Simulation summary

Task: estimate the PBEsol on HSE06 geometries result for the Sn_In–N_O pair in bixbyite indium sesquioxide (charge +1, spin 1/2, on the In site with 6 O at a mean 2.18 Å, about C1 symmetry, nucleus: In with 5 O at 2.16 to 2.23 Å and 1 N at 2.17 Å, 2.17 Å from the atom with the most spin) (remark: the isotropic part lacks core polarization).
Answer: isotropic part of the ¹¹⁵In hyperfine interaction -166 MHz and anisotropic ¹¹⁵In hyperfine interaction constant b (A∥ = a + 2b) 0.32 MHz

Q: What does r2SCAN on HSE06 geometries give for an In_P center in zinc-blende indium monophosphide (space group F-43m) (charge +3, spin 1/2, about Cs symmetry, nucleus: In with 4 P at 2.54 to 2.57 Å, 6.52 Å from the atom with the most spin, mean of 2 alike) (remark: this charge is never the stable one; the isotropic part lacks core polarization; in a test radical the isotropic part was over 25% off the all-electron value)?
A: The isotropic part of the ¹¹⁵In hyperfine interaction is 17.1 MHz and the anisotropic ¹¹⁵In hyperfine interaction constant b (A∥ = a + 2b) is 4.52 MHz.